{"formula": "amorphous InGaZnO4", "case": "Ga atom (bonded to 4 O and 1 H; to 4 O without the defect; 1.88 Å from the defect) at interstitial H (charge -1; as H on metal; nearest metals In at 1.7 Å, Ga at 1.9 Å, Ga at 2.9 Å, In at 3.4 Å and In at 3.5 Å)", "xc": "r2SCAN meta-GGA", "remark": "not checked against measurements; a learned potential made the glass; usually not the lowest form at this charge; without the cell's charged background, about 0.2 eV higher per unit of positive charge; with the core hole its sign may differ", "initial-state ΔBE(Ga 1s) vs. the Ga mean in the defect-free film [eV]": -0.13, "initial-state Ga 1s core-level binding energy shift relative to the same atom in the defect-free structure [eV]": -0.17}